{"formula": "equilibrium between [VO(H2O)5]²⁺ + C2H4O7P2⁴⁻ and [VO(C2H5O7P2)(OH)(H2O)2]²⁻ + 2 H2O in water", "case": "ligand, in any protonation state: 1-hydroxyethane-1,1-diphosphonate", "xc": "PBE0-D3(BJ)/SMD//B3LYP-D4 with no outer waters", "remark": "the same calculation in ωB97M-V/SMD missed its lab check; the method's mean absolute error on like measurements is 10.0 log units", "log₁₀ K_bind (25 °C)": 45.0}
{"formula": "hexagonal La2O3", "sg": "P-3m1", "case": "Al on La's site next to Y on La's site, charge +1, spin 1/2, about C1 symmetry, nucleus: La with 7 O at 2.33 to 3.17 Å, 3.17 Å from the atom with the most spin", "xc": "r2SCAN on HSE06 geometries", "remark": "a lower, rearranged state exists", "Voronoi spin population of the atom [electrons]": -0.001}
{"formula": "zircon (ZrSiO4)", "case": "complex of lanthanum at the zirconium position and hydrogen at an interstitial site, charge 0, atom: Si with 4 O at 1.58 to 1.70 Å, 2.2 Å from the defect", "xc": "r2SCAN ΔSCF", "remark": "such values missed their lab check; the frozen core may make Si's shifts 10 to 20% too large", "Si 2p core-level binding energy shift from the defect-free crystal [eV]": 0.45, "initial-state component of the silicon 2p XPS chemical shift, referenced to the defect-free host [eV]": 0.38, "screening contribution to the Si 2p binding-energy shift with respect to the pristine crystal [eV]": 0.07}
{"formula": "β-Si3N4 (0001) with surface densities of 6.0 nm⁻² for NH2 and 6.0 nm⁻² for NH", "case": "C atom (in a molecule with no bond to the surface; bonded to 3 H and O; one of 3 alike) of intact adsorbed SiPh(OMe)3, coverage 0.67 per nm²", "xc": "r2SCAN ΔSCF on r2SCAN+rVV10 geometries", "remark": "not checked against measurements", "shift of the C 1s binding energy relative to C bonded to 3 H and O in gaseous SiPh(OMe)3 [eV]": -0.86, "initial-state part of the C 1s shift (relative to C bonded to 3 H and O in gaseous SiPh(OMe)3) [eV]": 0.04, "final-state (screening) part of the C 1s shift (relative to C bonded to 3 H and O in gaseous SiPh(OMe)3) [eV]": -0.90}
{"formula": "amorphous InGaZnO4 surface with 6.9 OH groups per nm²", "case": "band of the Ga-O stretch of O bonded to Ga and Mo (mixed with the Mo-O stretch of O bonded to Ga and Mo; one mode per cell) at the reacting site after the step O-H* + MoO2Cl2 → O-MoO2Cl* + HCl, 1.2 nm² cell", "xc": "GGA-PBEsol", "remark": "such values missed their lab check in r2SCAN+rVV10; one small patch, and a learned potential made the glass; the product may have lower forms; less sure, as it couples to atoms that were held", "harmonic vibrational frequency [cm⁻¹]": 478}
{"formula": "(Si, Ce) co-doped monoclinic ZrO2 (P21/c) with 3.12% Si and 3.12% Ce on the cation sites", "case": "stress-free, one quasi-random Zr30SiCeO64 cell", "xc": "r2SCAN+rVV10", "average clamped static dielectric constant": 19.5, "lowest principal static dielectric constant at constant strain": 16.6, "second-largest principal static permittivity at constant strain": 20.0, "maximum principal value of the clamped static dielectric tensor (constant strain)": 22.0}
{"formula": "Ge(111), with one H on each top Ge atom, after replacing 2.4 H per nm² by Cl", "case": "1.25 nm² cell", "xc": "r2SCAN+rVV10", "remark": "this method missed its lab check on level shifts", "modification-induced vacuum level shift, measured against the potential deep inside the slab [eV]": 0.85}
{"formula": "NiCl2(10-14) with an extra NiCl2 formula unit", "case": "reaction Ni(Me2amd)2* → Ni(Me2amd)2(g) (Me2amd = N,N'-dimethylacetamidinate) at the added Ni atom (originally bonded to 4 Cl), 1.44 nm² cell", "xc": "HSE06-D3(BJ)//r2SCAN+rVV10", "remark": "not checked against measurements; another spin state is close in energy", "desorption energy of the volatile etch product [eV]": 2.45}
{"formula": "amorphous In-Zn oxide (In:Zn = 1:3)", "case": "Zn atom (bonded to 4 O; 3.19 Å from the defect) at an O vacancy (charge 0; the missing O was bonded to 2 In and 2 Zn; nearest metals Zn at 1.8 Å, In at 2.2 Å, In at 2.2 Å, Zn at 2.4 Å and Zn at 3.1 Å)", "xc": "HSE06 on r2SCAN geometries", "remark": "such values missed their lab check; a learned potential made the glass; it may ionize in a larger cell", "⁶⁷Zn quadrupolar coupling constant C_Q [MHz]": 24.3}
{"formula": "fluorinated (-111) facet of m-HfO2 (θ_F = 18.3 nm⁻²)", "case": "surface Hf atom (bonded to 4 F and 4 O; 2.2 Å below the adsorbate-free surface's top heavy atom; one of 2 alike) beside intact adsorbed CoCp(CO)2, coverage 0.76 per nm²", "xc": "r2SCAN+rVV10", "remark": "the surface is metastable, as it has a lower form; a bond of the surface opens", "shortest Hf–F bond length [Å]": 1.89, "maximum Hf–F bond length [Å]": 2.25, "shortest Hf–O bond length [Å]": 2.09, "maximum Hf–O bond length [Å]": 2.42}
{"formula": "hydroxylated wurtzite ZnO(0001) (5.6 bridging OH/nm²)", "case": "Si atom (in H8NSi3; bonded to 2 H and N, and to O of the surface; Si-N 1.80 Å, Si-surface O 1.60 Å) of reacted trisilylamine (split into H8NSi3 (on O and Zn) and H (on Zn)), coverage 0.92 per nm²", "xc": "r2SCAN on r2SCAN+rVV10 geometries", "remark": "the slab has an unscreened polarization field; other products may be lower", "atoms-in-molecules (AIM) charge on Si in the ground state [e]": 2.88, "Bader atomic charge q(Si) in the core-hole final state, hole charge counted [e]": 2.48, "Bader electrons gained by the adsorbate upon core-hole creation (overestimates the charge transfer)": 0.37}
{"formula": "Pt (platinum)", "sg": "Fm-3m", "case": "Ti solute atom at an Pt lattice site, coherent TB on (111),", "xc": "PBEsol on r2SCAN geometries", "remark": "not checked against measurements; the reference site may not be converged", "segregation energy at the site closest to the fault plane (negative = bound) [eV]": -0.007, "E_seg at the most stable site near the fault, negative for binding [eV]": -0.033}
{"formula": "interstitial Ga in amorphous TaB2", "case": "relaxed from the largest voids, mean over sites", "xc": "r²SCAN", "remark": "a learned potential made the glass", "Q_B(Ga), relaxed site [e]": 0.12, "V_B(Ga), relaxed site [Å3]": 12.5, "Ga magnetic moment at the energy minimum [μB]": 0, "nearest-neighbour distance from Ga at its equilibrium position [Å]": 2.06}
{"formula": "substitutional Rh (Ru site, 0.2 Å deep) in Ru/Si-terminated RuSi(110) (CsCl prototype)", "xc": "RPBE on rescaled rev-vdW-DF2 geometries", "remark": "the same calculation in rev-vdW-DF2 missed its lab check on pure metals", "substitution energy E_sub (Rh on the Ru site, elemental solid reference states) [eV]": -0.48, "segregation energy relative to the equivalent site 4.2 Å below the surface (negative if this site is favored) [eV]": -0.41}
{"formula": "dimerized Si(100) slab (2×1 reconstruction, one terminal H per dimer atom)", "case": "band of the antisymmetric C-H stretch of CH3 bonded to C (4 modes per cell) at the reacting site after the step Si-H* + Hf(MeCp)2Me(OMe) → Si-Hf(MeCp)2(OMe)* + CH4, 1.2 nm² cell", "xc": "r2SCAN+rVV10", "remark": "the product may have lower forms", "ω_harm (lowest mode of the band) [cm⁻¹]": 3070, "max. harmonic freq. in the band [cm⁻¹]": 3119, "vibrational wavenumber (harmonic, probing field normal to the surface) [cm⁻¹]": 3094, "harmonic vibrational frequency (E ∥ surface) [cm⁻¹]": 3088}
{"formula": "gas-phase SnH2Cl2···BH3 adduct formed prior to ligand exchange to SnH3Cl and BH2Cl", "case": "singlet", "xc": "ωB97X-D3(BJ)", "ΔS(298 K, 1 bar) relative to separated reactants [J/(mol K)]": -125.8, "internuclear distance R(Sn–B) of the additional bond between the two reactant fragments [Å]": 2.34, "bond order (Mayer) of the additional Sn···B bonding interaction between the reactants": 0.40, "internuclear distance R(H–B) of the additional bond between the two reactant fragments [Å]": 1.29, "bond order (Mayer) of the additional H···B bonding interaction between the reactants": 0.56, "net Hirshfeld charge on the first reactant moiety [e]": 0.19}
{"formula": "reaction Ir(CH2CHCHCH2)(Cp)* → Ir(CH2CHCCH2)(Cp)* + H* on Ir(111) precovered with 5.6 NH per nm²", "case": "1.61 nm² cell", "xc": "harmonic transition-state theory on r2SCAN+rVV10//rev-vdW-DF2", "remark": "the same calculation in rev-vdW-DF2 missed its lab check on clean surfaces' barriers; the layer has a lower arrangement that the search missed; counts from the reactant's rearranged layer; the top may be too high, as its layer is in a higher form than the reactant's; the search may have missed a lower arrangement of the layer; any barrier to entering the layer is left out; may be too fast, as any rise to the separated fragments isn't counted", "log10 of the reactive sticking coefficient at 300 °C, neglecting site blocking by the layer": -3.3}
{"formula": "reaction Co(acac)3* → Co(CH3C(O)CHC(CH2)O)(acac)2* + H* on Co/Si-terminated CoSi(100) precovered with 3.8 I per nm²", "case": "1.56 nm² cell, acac: acetylacetonate", "xc": "harmonic transition-state theory on optB88-vdW//rev-vdW-DF2", "remark": "the same calculation in rev-vdW-DF2 missed its lab check on clean surfaces' barriers; the search may have missed a lower arrangement of the layer; may be too fast, as any rise to the separated fragments isn't counted", "log10(k_1/s⁻¹), forward step, T = 200 °C": 0.5, "log10(k_1/s⁻¹), forward step, T = 300 °C": 2.8, "log10(k_1/s⁻¹), forward step, T = 400 °C": 4.4}
{"formula": "amorphous Si2N2O with 1.7 NH2, 3.4 OH and 3.4 NH per nm²", "case": "etch step (*N)(*O)2Si(OH) + H2O(g) → (*O)2Si(OH)2 + *NH (H2O breaking the Si-N back bond, with a neighbouring group of the surface as the proton's relay), at the Si that starts bonded to O at 1.62, O at 1.63, O at 1.63 and N at 1.71 Å, whose 1.71 Å bond breaks, 1.18 nm² cell", "xc": "rev-vdW-DF2//r2SCAN+rVV10", "remark": "not checked against measurements; its edge-sharing tetrahedra may be unusually reactive; one patch of a glass that a learned potential made; one site of one small amorphous model; the surface is metastable, as it has a lower form", "product energy relative to the separated reactants [eV]": -0.25}
{"formula": "gallium zinc oxide (amorphous, 1 Ga per 1 Zn)", "case": "Ga atom (bonded to 6 O; 3.93 Å from the defect) at an O vacancy with one H 2.5 Å away (charge -1; as H on metal; the missing O was bonded to 1 Ga and 2 Zn; the metals nearest to the vacant site are Ga at 1.6 Å, Zn at 1.7 Å, Zn at 2.2 Å, Ga at 2.9 Å and Ga at 3.3 Å)", "xc": "r²SCAN", "remark": "not checked against measurements; a learned potential made the glass; metals trap two of the electrons; without the cell's charged background, about 0.2 eV higher per unit of positive charge; with the core hole its sign may differ", "initial-state gallium 1s core-electron binding energy minus its mean value in the film without defects [eV]": -0.06, "change in the atom's initial-state Ga 1s binding energy on introducing the defect [eV]": -0.10}
{"formula": "cyclo[CH(SiI3)CHCHCHCH] ring on Si-terminated ZrSi2(021) with lattice constants c < a < b", "xc": "detailed balance with unit sticking on rev-vdW-DF2", "remark": "this method missed its lab check on binding energies", "common logarithm of the desorption rate coefficient k_des in s⁻¹ at 200 °C": 2.1, "common logarithm of the desorption rate coefficient k_des in s⁻¹ at 300 °C": 5.2, "common logarithm of the desorption rate coefficient k_des in s⁻¹ at 400 °C": 7.3}
{"formula": "gaseous InF(NH2)2", "case": "name: diamidofluoroindium", "xc": "binary-encounter-Bethe (BEB) theory on G0W0 levels//ωB97X-D3(BJ)", "remark": "this method missed its lab check", "maximum total electron-impact ionization cross section [Å²]": 10.9}
{"formula": "the aqueous cleavage of the Hf-O bond of Hf(OH)3-OZr(OH)3 (a cluster model of doped or mixed HfO2) by acid hydrolysis with H3O⁺", "case": "3 further explicit waters, etchant at 1 mol/L, hydrolysis", "xc": "LC-ωPBE-D3(BJ)/SMD//B3LYP-D4", "remark": "this method missed its lab check; the change with temperature is unreliable; a lower path may exist; the metal has fewer neighbors than in many solids, so may react far more easily than its film; the metal may hold too few waters; ωB97M-V's barriers on metals are below measured ones; forms with a further bridge, which can be much lower, were left out", "base-10 logarithm of the per-bond Eyring rate in s⁻¹ at 80 °C and an etchant concentration of 1 mol L⁻¹": 2.9, "base-10 logarithm of the per-bond Eyring rate in s⁻¹ at 160 °C and an etchant concentration of 1 mol L⁻¹": 4.4}
{"formula": "gaseous MoO2(acac)2", "case": "name: bis(acetylacetonato)dioxomolybdenum", "xc": "binary-encounter-Bethe (BEB) theory on G0W0 levels//ωB97X-D3(BJ)", "remark": "not checked against measurements", "maximum total electron-impact ionization cross section [Å²]": 39.1, "electron energy at the ionization cross section maximum [eV]": 82}